When Sr2ZnAl3 (space group Cm) is calculated with vdW-DF-cx, the density of states within about 0.2 eV of the Fermi level is 0.433 states/eV per atom. We ran PBEsol on the (001) Mg2LaY2 surface (space group Cmcm) (d_slab = 11.0 Å) and found that its surface energy is 0.96 J/m². We ran HISS on a (100) film of Mg2Ag2In (approximately 8 Å thick, indexed in the unit cell of the ordered structure) and found that its density of states within about 0.2 eV of the Fermi level is 0.353 states/eV per atom. When Mo substituting for Fe (next to 8 Fe) in Mn7Fe9 (space group Pm-3m) (1 in 18) is calculated with PBEsol, the substitution energy is 0.07 eV. When a sheet of Zr2SSe3 (space group Pmn21) (4 layers) is calculated with HSE06+D3, the mean distance to the nearest neighbour is 2.618 Å, the height between the outermost atoms is 21.95 Å and the mean spacing of the layers is 6.260 Å. When an Ag_Ir center (site 1 of 3) in La2Ir4RhGe3 (space group C222) (1 in every 12 substituted) is calculated with HSE06, the density of states within about 0.4 eV of the Fermi level is 0.459 states/eV per atom. When Ir3RhSn2 (space group Pmn2_1) is calculated with HSE06, the volume is 15.7 Å³ per atom. When RuAsSe (space group P2_1) is calculated with r²SCAN (remark: doubtful), the mean electron effective mass is 0.74 electron masses. We ran PBEsol on a Sn_In center in Ag5ZnIn (space group P4/mmm) (1 in every 4 substituted) and found that its substitution energy is 0.10 eV. We ran PBEsol on ordered Zr3Mo0.5W1.5 (space group Amm2) (remark: doubtful: it relaxed to a cell whose proportions differ from the given one's by over 8%) and found that its volume is 19.0 Å³ per atom. In experiments on ZnSnP2 (I-42d), the band gap is 1.66 eV. We ran B3PW91 on ordered chalcopyrite zinc tin phosphide and found that its calculated widest gap near the Fermi level is 2.106 eV and its calculated gap between filled and empty levels is 2.106 eV. When InGa5Sb3Bi2As (space group Pmm2) is calculated with BEEF-vdW (remark: doubtful: it includes the strain energy of another functional's geometry), the energy of mixing from InGa5Sb3As3 and InGa5Sb3Bi3 in the Pmm2 structure is 7.315 meV/atom. When a Sn_Ge (q = 0) center (site 2 of 5) in ordered Sn0.1Si0.4Ge0.5 (space group Imm2) (30 atoms per supercell) is calculated with r²SCAN, the mean outward shift of the defect site's first shell of neighbours is 0.128 Å and the largest shift of a host atom is 0.130 Å. We ran HSE06 on Ra2CdBi2 (space group Ibam) and found that its calculated widest gap near the Fermi level is 0.534 eV and its calculated gap between filled and empty levels is 0.534 eV. When Zr3Mn8Al (space group P3m1) is calculated with PBEsol+DMFT, the largest lasting moment of a d shell in the paramagnet is 0.828 μB and the largest instantaneous moment of a d shell is 2.207 μB. We ran MACE-MPA-0 (machine-learned potential) on V2Pt3 (space group I4/mmm) and found that its formation energy is -0.53 eV per atom. We ran r²SCAN on a V_Al (q = 0) center in ScGaAlN3 (space group P6_3mc) (36 atoms per supercell) and found that its net spin moment of the cell is 3 μB and its largest spin moment on one atom is 0.674 μB. We ran optB88-vdW on the (11-20) surface of Ta2Mo2CN (space group P-3m1) (9.3 Å film) (remark: doubtful: it includes the strain energy of another functional's geometry) and found that its surface energy is 2.92 J/m². We ran r2SCAN+D4 on Bi substituting for Ca in Sr3CaF8 (space group I4/mmm) (1 in 4) and found that its calculated widest gap near the Fermi level is 5.647 eV and its calculated gap between filled and empty levels is 0.000 eV. We ran HSE06 on Ag substituting for Au in Sr8RhAu2 (space group C2/m) (1 in 6) and found that its density of states within about 0.4 eV of the Fermi level is 0.578 states/eV per atom. When Na10Pd5S9O (space group P1) (dopants far apart) is calculated with PBEsol, the calculated widest gap near the Fermi level is 0.932 eV and the calculated gap between filled and empty levels is 0.932 eV. We ran optB86b-vdW on Li substituting for Ag (site 1 of 2) in Ag2GaSnSe4 (space group I-4) (1 in 10) and found that its density of states within about 0.4 eV of the Fermi level is 0.282 states/eV per atom. We ran HSE06 on the (110) MgRuRhSi surface (space group F-43m) (d_slab = 10.5 Å) and found that its calculated band gap is 0.00 eV. We ran r2SCAN+SOC on AuCu5Sn4 (space group P1) and found that its density of states within about 0.4 eV of the Fermi level is 0.299 states/eV per atom.